DFT results

RbAg<sub>4</sub>In<sub>6</sub> (space group P-6m2), Hg-on-Ag substitution (9-fold site), 12.5% Hg by rev-vdW-DF2 => N(E) within ~0.4 eV of E<sub>F</sub> 0.358 states/eV per atom
SiGe<sub>3</sub>C<sub>4</sub> (space group Pm-3m) by r2SCAN+rVV10 (remark: doubtful) => N(E) within ~0.4 eV of E<sub>F</sub> 0.274 states/eV per atom
Ga<sub>2</sub>Al<sub>2</sub>N<sub>3</sub>P (space group Pmm2), neutral Al-on-Ga antisite (next to 4 N), 32-atom cell by DFT (PBEsol) => N(E) within ~0.4 eV of E<sub>F</sub> 0.049 states/eV per atom
NbTiS<sub>4</sub> (space group P-6m2) by LAK => N(E) within ~0.4 eV of E<sub>F</sub> 0.439 states/eV per atom
Cr<sub>3</sub>CuC (space group Pm-3m) by DFT (PBE) (remark: doubtful: the average over energy may be far from the value at the Fermi level itself, and can even change the other way) => N(E) within ~0.4 eV of E<sub>F</sub> 1.294 states/eV per atom
NbTi<sub>3</sub>C<sub>4</sub> (space group Pmmm), B-on-C substitution (site 2 of 3), 25% B by RPBE => N(E) within ~0.4 eV of E<sub>F</sub> 0.187 states/eV per atom
PtAgPb (space group Imma) by DFT (PBE) => N(E) within ~0.4 eV of E<sub>F</sub> 0.555 states/eV per atom
Ti3Ta3Ru4Cu2 (space group P-3m1) by r2SCAN+SOC => N(E) within ~0.4 eV of E<sub>F</sub> 0.513 states/eV per atom
WSi<sub>3</sub>C<sub>4</sub> (space group P-43m) by DFT (PBEsol) => N(E) within ~0.4 eV of E<sub>F</sub> 0.520 states/eV per atom, Hill-averaged shear modulus G<sub>H</sub> 100.7 GPa, isotropic Young's modulus in the Voigt–Reuss–Hill (VRH) scheme 260.0 GPa, ω<sub>max</sub>(Γ) of the simulation cell 817.2 1/cm, SiC–WC mixing energy (F-43m endmembers as reference) 324.4 meV per atom, VRH Poisson's ratio 0.292
Pt2ZnAg (space group P4/mmm), Cd substituting for Ag, 1 in 8 by r2SCAN meta-GGA => N(E) within ~0.4 eV of E<sub>F</sub> 0.361 states/eV per atom
Li<sub>2</sub>AgF<sub>4</sub> (space group C2/c), Mg-on-Li substitution (site 1 of 2), 12.5% Mg by DFT (PBEsol) (remark: doubtful: the average over energy may be far from the value at the Fermi level itself, and can even change the other way) => N(E) within ~0.4 eV of E<sub>F</sub> 0.359 states/eV per atom
ZrTiN<sub>2</sub> (space group P-6m2), neutral N vacancy, 36-atom cell by DFT (PBEsol) => N(E) within ~0.4 eV of E<sub>F</sub> 0.327 states/eV per atom
Si2CGe (space group Pmn21) by SCAN => N(E) within ~0.4 eV of E<sub>F</sub> 0.087 states/eV per atom
MnFePd<sub>3</sub>Ni<sub>3</sub> (space group Pmmm) by DFT (PBEsol) => N(E) within ~0.4 eV of E<sub>F</sub> 0.747 states/eV per atom, spin polarization near E<sub>F</sub> -28.18 %, maximum local spin moment 3.634 Bohr magnetons
Ba3Ca3Hg4 (space group Amm2) by r2SCAN meta-GGA => N(E) within ~0.4 eV of E<sub>F</sub> 0.913 states/eV per atom
PdNiGeSi (space group P2<sub>1</sub>/m), neutral Ni vacancy, 32-atom cell by DFT (PBEsol) => N(E) within ~0.4 eV of E<sub>F</sub> 0.333 states/eV per atom